In2ScB2N5 (R3m), at the lattice parameters of In2GaB2N5 by DFT-HSE06 → computed minimum vertical band gap 2.234 eV